First-principles data

low-density amorphous InGaZnO<sub>4</sub> (5.24 g/cm³), In atom (bonded to 6 O; to 5 O without the defect; 2.65 Å from the defect) at interstitial H (charge -1; as a hydroxyl; nearest metals Zn at 2.5 Å, In at 2.7 Å, In at 2.9 Å, Zn at 3.0 Å and In at 3.4 Å) by r²SCAN (remark: such values missed their lab check, which had only other elements; a learned potential made the glass; the structure isn't a minimum in HSE06; it may ionize in a larger cell; metals trap two of the electrons, and in HSE06 such forms are almost never as stable as charge +1) => QCC C_Q for In-115 335 MHz, quadrupolar asymmetry parameter η<sub>Q</sub> 0.53